Simulation summary

Within r2SCAN meta-GGA, Mg5Zn in R32 is found to have a phonon-limited in-plane resistivity ρ_ab at 300 K of 8.270 uOhm cm, a phonon-limited resistivity along the c axis at 300 K of 5.965 uOhm cm, an electron-phonon coupling parameter of 0.293 and an electron mean free path (EMFP) at 300 K of 18.10 nm.
Y2MoAl3 in No. 166 (in the Sc2MoAl3 lattice) was studied in DFT (PBEsol), where its phonon-limited in-plane resistivity ρ_ab at 300 K equals 46.74 uOhm cm, its phonon-limited resistivity along the c axis at 300 K equals 50.29 uOhm cm, its electron-phonon coupling parameter equals 0.517 and its electron mean free path (EMFP) at 300 K equals 3.885 nm.
Sc4Ru3In in No. 123 was studied in r2SCAN meta-GGA, where its phonon-limited in-plane resistivity ρ_ab at 300 K equals 16.44 uOhm cm, its phonon-limited resistivity along the c axis at 300 K equals 11.50 uOhm cm, its electron-phonon coupling parameter equals 0.239 and its electron mean free path (EMFP) at 300 K equals 10.86 nm.
SrY2P in R-3m (on the lattice of CaY2P) was studied in r2SCAN meta-GGA, where its phonon-limited in-plane resistivity ρ_ab at 300 K equals 59.87 uOhm cm, its phonon-limited resistivity along the c axis at 300 K equals 229.1 uOhm cm, its electron-phonon coupling parameter equals 0.388 and its electron mean free path (EMFP) at 300 K equals 3.537 nm.